Crystal  Symmetry  Case  Method  Computed band gap [eV]
GeSi5N8  Pm, No. 6  (001) biaxial strain, ε_∥ = +1.5%, ε_⊥ = 0  HSE06@PBE  5.09
TaSbO5  Pm, No. 6  +1.6% (100) biaxial strain  HSE06@PBE  3.04
yttrium orthoaluminate  R-3c, No. 167  -  r²SCAN  5.73
NbSe2  -  sheet, +2.4% uniaxial strain in its plane, at right angles to a shortest lattice vector, other dimensions held  rSCAN  0.00